First-principles data

Crystal; Space group; Case; Method; Remark; Result; experiment
La2Ag3Al4Ge; P-4m2; -; HSEsol+SOC; -; electronic DOS in a window of about ±0.2 eV centered on the Fermi energy 0.329 states/eV per atom; -
Zr5Sn2C3; R-3m; -; r2SCAN; -; calculated energy band gap 0.0 eV; -
CuBiS2; R-3m; -; r2SCAN; -; calculated energy band gap 0.5 eV; CuBiS2 (Pnma): band gap = 1.65 eV
Mo4Au3O12; Im-3; (001) plane strained biaxially by -2%; r2SCAN; -; "ρ_calc 8.794 g/cm³; mean nearest-neighbor separation 1.996 Å; d_min(Au–first shell) 2.230 Å; longest Au–X distance (X = first-shell neighbor) 2.269 Å; relative change in the (001) interplanar spacing 1.274 %"; -
LaPdAuSn2; P4/nmm; -; PET-MAD-S 1.6 (machine-learned potential); without LO-TO splitting; maximum zone-center phonon frequency (no LO-TO splitting) 204 cm⁻¹; -
Ta3Co2Mo4; P-3m1; with the lattice vectors of Ta3W2Mo4; r2SCAN; -; net magnetization 0.5 Bohr magnetons per atom; -
BaIrPtO6; P312; -; r2SCAN; -; "unit cell dimension a 5.287 Å; length of lattice vector c 5.731 Å; ρ_calc 7.428 g/cm³; mean nearest-neighbor separation 2.040 Å"; -
RuCo2Ni2Si10; R3m; -3.6% biaxial strain in the (0001) plane; MACE-MPA-0 (machine-learned potential); -; "energy relative to the unstrained structure 26.40 meV per atom; direction-averaged in-plane stress σ_ip (positive for tension) -8.452 GPa"; -
PbGe9; I-4m2; (100) plane strained biaxially by +0.5%; LDA; -; electronic DOS in a window of about ±0.2 eV centered on the Fermi energy 0.088 states/eV per atom; -
Ge6SnTe8; R-3; -; r2SCAN+rVV10; doubtful: the gap is so narrow that the bands may be crossed or inverted; calculated minimum direct energy gap 0.285 eV; -
BaCaCd2Bi4; Imma; -; PBEsol; doubtful; length of lattice vector c 22.13 Å; -
Ag4SnSiS6; Cm; -; PET-OMat-S (machine-learned potential); -; E_form -0.3 eV/atom; -